First-principles data

Q: What does DFT-r2SCAN give for TiFeAs (#189)?
A: The ΔHf is -0.7 eV/atom.

Q: What does r2SCAN+rVV10 with HSE06 band edges give for Hᵢ in Hf₂TeS₆ (#12)?
A: The ZPL (h⁺ capture at q = -1) is 0.95 eV, the relaxation energy E_rel (hole capture, initial charge -1) is 0.78 eV, the mean phonon energy of the q → q + 1 hole-capture transition with q = -1 is 23 meV, the lower-bound Huang-Rhys factor for capture of a hole by the defect with charge -1 is 33.5 and the classical activation barrier to radiationless hole capture at a centre of charge -1 is 0.01 eV.

Q: What does DFT-r2SCAN give for the (100) surface of Ca6HfO8 (Fm-3m) (ending in Ca2HfO4 over O and, on the other side, ending in O over Ca4O2)?
A: The mean specific surface energy is 0.84 J m⁻², the occupied surface-state level above the bulk VBM is 0.38 eV, the lowest empty surface level below the bottom of the conduction band is 0.71 eV and the mean surface stress (fxx + fyy)/2 (tension positive) is 1.4 N/m.

Task: estimate the DD-RSH-CAM result for S(O) in α-ZnP₂O₆ (#15) (site 8f at 0.12 0.07 0.66).
Answer: (+4/+2) CTL above the VBM 1.41 eV, (+4/+2) CTL below the CBM 8.37 eV, (+2/0) CTL above the VBM 3.21 eV and (+2/0) CTL below the CBM 6.56 eV